{"compound": "Si(111)/MoSi2 interface, with Bi segregated at the interface", "method": "DFT (r2SCAN)", "γ_int [J/m²]": 1.85}
{"compound": "Ga(010) on Al2O3(01−12) (corundum structure)", "method": "r2SCAN+rVV10", "interface spacing [Å]": 1.93}